MnPtGa in F-43m by r²SCAN (remark: not the ground state) -> density of states N(E) averaged over approximately EF ± 0.2 eV 0.647 states/eV per atom, mean magnitude of the group velocity on the Fermi surface 5.431 10⁵ m/s, spin polarisation of the electronic states near the Fermi level -40.37 %, largest on-site spin moment 4.065 μ_B
ordered Ba0.5Sr0.5CaSn in Pmn21, +1.8% shear deformation between [001] and [100] by LDA (remark: doubtful: the gap is so narrow that the bands may be inverted) -> orientationally averaged effective hole mass (harmonic average) 0.359 m_e
4H-SiC in P63mc, -1% uniaxial strain along [11-20] by PBEsol -> ⟨ε⊥⟩ 0.153 %
Ta3WC4 in P-1, C2/m site ordering, fraction of unlike pairs = 42% by r²SCAN -> calculated band gap 0.00 eV
BaPdF4 in I4/mcm by HSE06@PBE -> calculated band gap 3.49 eV
ordered AlP0.4As0.6 in Imm2 by PBEsol -> E_f -0.49 eV per atom
Cu2CoAl in P3m1, cell parameters taken from Ir2CoAl by PBE (remark: doubtful) -> largest on-site spin moment 1.263 μ_B
Ba2ZrTiO6 in Amm2, -1% biaxial strain in the (100) plane by rigid-ion Morse (force field) (remark: doubtful) -> lowest ω_opt(Γ) (< 0 if imaginary) 106.5 cm^-1
Re2AlB2 in Cmmm by r²SCAN (remark: doubtful: it includes the strain energy of another functional's geometry) -> E_f -0.25 eV per atom
RuAl2 in I4/mmm, at a pressure of 5 GPa by LDA (remark: without LO-TO splitting) -> highest optical phonon frequency at Γ 470 cm^-1
AuGaO2 in P63/mmc by PBE -> V/N 12.5 Å^3/atom
Sc2InAl3N6 in Cm, (001) plane strained biaxially by -3% by PBEsol -> V/N 9.8 Å^3/atom
Mn5NiSnGe in Amm2 by TPSS (remark: doubtful: it includes the strain energy of another functional's geometry) -> E_f -0.03 eV per atom
PbHgTe2 in P4/mmm by r2SCAN+rVV10 -> V/N 31.1 Å^3/atom
ZrSnS3Se in P3m1 by vdW-DF -> electron band mass 0.45 m_e
Ba2TiTaO6 in P4/mmm, (001) plane strained biaxially by +2% by MACE-MPA-0 (machine-learned potential) -> E(ε) − E(0) 10.20 meV/atom, half-trace of the in-plane stress tensor (compression negative) 5.730 GPa
Hf2CN in R-3m, +1% biaxial strain in the (11-20) plane by PBE -> density of states N(E) averaged over approximately EF ± 0.2 eV 0.226 states/eV per atom, mean magnitude of the group velocity on the Fermi surface 8.944 10⁵ m/s, E(ε) − E(0) 4.054 meV/atom, half-trace of the in-plane stress tensor (compression negative) 5.399 GPa
cubic CsPbF3 by vdW-DF-cx -> E_f -2.71 eV per atom
Al3Ga3N4As2 in P3m1, +2.4% biaxial strain in the (0001) plane, other dimensions held by PBEsol -> average nearest-neighbour interatomic distance 2.015 Å, minimum distance from As to its nearest neighbors 2.339 Å, maximum first-shell As–neighbour separation r_max 2.512 Å
SiO2 in I41/amd by PBE -> ΔE (vs. I4/mmm phase) 232.0 meV/atom
ordered HfSn0.5Si0.5O4 in Cmm2, +1.5% equibiaxial strain in (010), other strain components zero by PBE -> average nearest-neighbour interatomic distance 1.947 Å, minimum distance from O to its nearest neighbors 1.857 Å, maximum first-shell O–neighbour separation r_max 2.126 Å
B2 AlNi in Pm-3m by PBEsol -> density of states N(E) averaged over approximately EF ± 0.2 eV 0.414 states/eV per atom
Ta3W2Pt5 in P4/mmm by MACE-MPA-0 (machine-learned potential) -> lowest ω_opt(Γ) (< 0 if imaginary) 43.00 cm^-1
GeC3O8 in C2 by PBEsol -> ⟨dNN⟩ (Ge site, 4-fold coordination) 1.773 Å
Nb in Im-3m by LDA -> density of states N(E) averaged over approximately EF ± 0.2 eV 1.447 states/eV per atom, mean magnitude of the group velocity on the Fermi surface 5.839 10⁵ m/s
Mn4C2AsCl in P-6m2 by PBEsol -> V/N 11.2 Å^3/atom
Mn3SnN in R-3m, at a pressure of 16 GPa by PBE -> magnetization M 0.00 μ_B/atom; vs experiment: Mn3SnN (perovskite, Pm-3m) at ambient pressure: saturation moment per atom = 0.396 μB (ferromagnetic, per Mn atom)
HfRu2NiSi4 in Pm, -0.5% strain applied along the [001] axis by PBEsol -> V/N 14.1 Å^3/atom
MoZrSe4 in P-6m2, (0001) plane strained biaxially by +1% by rev-vdW-DF2 -> lowest ω_opt(Γ) (< 0 if imaginary) 20.14 cm^-1
ScGaO3 in P63/mmc by HSE06 -> calculated band gap 4.66 eV
rutile-type NiF2, (001) plane strained biaxially by +1% by PBEsol (remark: doubtful) -> E(ε) − E(0) 0.475 meV/atom, half-trace of the in-plane stress tensor (compression negative) 1.221 GPa
Ru2CoPtSi8 in R3m by LDA -> density of states N(E) averaged over approximately EF ± 0.4 eV 0.369 states/eV per atom